TmMoO4Cl (C2/m, monoclinic) by r2SCAN -> Cl 3p orbital occupancy per atom 5.5, centroid of the occupied Cl 3p PDOS (E_VBM = 0) -1.12 eV
Zr2S3 (C2/m, monoclinic) by r2SCAN -> colour parameter L* 60, CIE a* 16, CIE 1976 b* coordinate 15, CIELAB chroma C* 23